With HSE06, we obtain for the (111) surface of strontium cobalt niobium oxide Sr2CoNbO6 (Fm-3m) (top layer half a plane of Co, then SrO3, from the bulk band edges) an EA of 2.09 eV.
With r²SCAN, we obtain for the half-Heusler TbNiSb(110) surface (top layer TbNiSb, then TbNiSb) a surface relaxation Δz of the outer Tb atoms (relative to the slab center, outward positive) of -0.03 angstrom, a surface relaxation Δz of the outer Ni atoms (relative to the slab center, outward positive) of -0.23 angstrom and a surface relaxation Δz of the outer Sb atoms (relative to the slab center, outward positive) of 0.08 angstrom.
With r²SCAN, we obtain for a vacancy–Zn defect pair (VGa–ZnGa) in cubic gallium monophosphide (remark: Zn_Ga–v_Ga can rearrange into a lower defect) a lowest total energy found for defects 5.45 Å apart minus that of the nearest pair in the -4 charge state of -0.32 eV.
With r²SCAN with HSE06 band edges, we obtain for an O vacancy (VO) in bismuth tetratitanate (Bi2Ti4O11) (C2/m) (lattice site 4i, frac. coords [0.06, 0, 0.67]) (remark: further charges may be stable; By its imaginary polar vibration the perfect crystal would distort at 0 K, and these numbers are for the undistorted form) a charge-state transition level (0/+2) referenced to the VBM of 2.89 eV and a charge-state transition level (0/+2) under the CBM of 0.64 eV.
Calculations on Ge2SeS (Pmc21) with HSE06 yield a calculated monolayer band gap of 2.21 eV.
Calculations on Cl on the O site (ClO) in P4ON6 (Pnnm) with r²SCAN with HSE06 band edges yield a number of unpaired electrons (q = +1) of 0.00, a number of unpaired electrons (q = 0) of 1 and a number of unpaired electrons (q = -1) of 0.00.
Calculations on N on the Te site (NTe) in InGeTe3 (R-3) (in the growth regime where the defect forms most readily) with r²SCAN+rVV10 with HSE06 band edges (remark: further charges may be stable) yield a defect formation energy at mid-gap of 3.12 eV.
Calculations on the (10-11) surface of Sr-Ag-Al compound SrAg2Al3 (P6/mmm) (top layer Ag, then Al and, on the other side, top layer SrAl2, then Ag) with r²SCAN yield a mean surface energy γ of 1.13 J/m² and a mean direction-averaged surface stress (tensile positive) of 1.2 N/m.